First-principles data

Within SevenNet-l3i5 (machine-learned potential), Cu$_8$Ag$_6$PtNi (space group Pm) is found to have a ΔE$_f$ of 0.07 eV atom⁻¹.
Within r²SCAN, CuSnAs2 (space group I-42d) (remark: doubtful: it includes the strain energy of another functional's geometry) is found to have a ΔE$_f$ of -0.04 eV atom⁻¹.
Within WC, ZnCd$_4$S$_3$Se$_2$ (space group R3m) is found to have a ΔE$_f$ of -0.62 eV atom⁻¹.
Within GGA-PBE, Au5CuSn6 (space group P-3m1) is found to have a ΔE$_f$ of -0.17 eV atom⁻¹.
Mg3ZnO4 (space group P3m1) was studied in MACE-MPA-0 (machine-learned potential), where its ΔE$_f$ equals -2.46 eV atom⁻¹.
Within r²SCAN, ZrI4 (space group P2/c) (remark: doubtful: it includes the strain energy of another functional's geometry) is found to have a ΔE$_f$ of -1.29 eV atom⁻¹. In experiments on ZrI4 (phase not stated), the formation enthalpy is -481.6 kJ/mol (298 K).
Within GGA-PBEsol, PtSnS$_2$Se$_2$ (space group Imm2) (remark: doubtful: it includes the strain energy of another functional's geometry) is found to have a ΔE$_f$ of -0.39 eV atom⁻¹.
ordered Sn$_{0.5}$Ge$_{0.5}$S$_2$ (space group P2/m) was studied in r2SCAN+D3(BJ) (remark: doubtful: it includes the strain energy of another functional's geometry), where its ΔE$_f$ equals -0.46 eV atom⁻¹.
AlInGa4P3As3 (space group P1) was studied in PET-OMat-S (machine-learned potential), where its ΔE$_f$ equals -0.36 eV atom⁻¹.
Within PET-MAD-S 1.6 (machine-learned potential), Au$_3$K$_3$Sb$_2$ (space group R$\bar{3}$m) is found to have a ΔE$_f$ of -0.55 eV atom⁻¹.
Zn$_3$Mg$_4$O$_7$ (space group C2/m) was studied in GGA-PBEsol (remark: doubtful: it includes the strain energy of another functional's geometry), where its ΔE$_f$ equals -2.21 eV atom⁻¹.
wurtzite InSb (space group P6$_3$mc) was studied in MACE-MPA-0 (machine-learned potential), where its ΔE$_f$ equals -0.12 eV atom⁻¹. In experiments on InSb (zincblende, F-43m), the formation enthalpy is -30.5 kJ/mol (300 K).
NiPtFe$_2$ (space group Pmmm) was studied in GGA-PBEsol, where its ΔE$_f$ equals -0.12 eV atom⁻¹.
Within LAK, MoRe$_2$O$_9$ (space group Cmmm) (remark: doubtful: it includes the strain energy of another functional's geometry) is found to have a ΔE$_f$ of -1.84 eV atom⁻¹.
NbTa$_3$N$_4$O$_4$ (space group Cm) was studied in SevenNet-0 (machine-learned potential), where its ΔE$_f$ equals -1.87 eV atom⁻¹.
Within GGA-PBE, ordered In$_{0.8}$Ga$_{0.2}$Sb (space group Cm) is found to have a ΔE$_f$ of -0.12 eV atom⁻¹.
InBiSe$_3$ (space group P2$_1$/m) was studied in PBEsol+D3 (remark: doubtful: it includes the strain energy of another functional's geometry), where its ΔE$_f$ equals -0.44 eV atom⁻¹.
Within GGA-PBEsol, HfSnSe3S (space group P1) is found to have a ΔE$_f$ of -0.76 eV atom⁻¹.
Within SevenNet-0 (machine-learned potential), a sheet of α-SnO (space group P4/nmm) (1 layer) (remark: doubtful: it includes the strain energy of another functional's geometry) is found to have a ΔE$_f$ of -1.31 eV atom⁻¹.
Within optB88-vdW, WC-type NbN (space group P$\bar{6}$m2) (remark: doubtful: it includes the strain energy of another functional's geometry) is found to have a ΔE$_f$ of -1.42 eV atom⁻¹. Experimentally, NbN (phase not stated) has a formation enthalpy of -235.9 kJ/mol (298 K).
HgAuAgSiTe$_4$ (space group I$\bar{4}$) was studied in GGA-PBEsol (remark: doubtful: it includes the strain energy of another functional's geometry), where its ΔE$_f$ equals -0.01 eV atom⁻¹.
InGaSeTe (space group C2) was studied in MACE-MPA-0 (machine-learned potential), where its ΔE$_f$ equals -0.37 eV atom⁻¹.
MoRe$_3$Te$_8$ (space group Pm) was studied in PBE+D3(BJ), where its ΔE$_f$ equals -0.04 eV atom⁻¹.
BiTlTe$_2$ (space group R$\bar{3}$m) was studied in GGA-PBE, where its ΔE$_f$ equals -0.31 eV atom⁻¹.